First-principles data

According to r²SCAN, La3PtIn (C2/m) has an elastic constant (C44) of 11.4 GPa, an elastic constant (C55) of 20.1 GPa, an elastic constant (C66) of 6.6 GPa, an elastic constant (C15) of 2.2 GPa, an elastic constant (C25) of -5.8 GPa and an elastic constant (C35) of 0.6 GPa.

At the r2SCAN shifted to the HSE06 gap level, Fr2TlZrOF5 (I4mm) shows an onset of direct absorption at 1 per μm of 5.63 eV, a theoretical onset above band gap of 0.38 eV, an onset of direct absorption at 10 per μm of 5.75 eV, a direct absorption at 589 nm of 0.00 per μm and an efficiency of an ideal solar cell 0.5 μm thick by direct absorption of 0.0 %.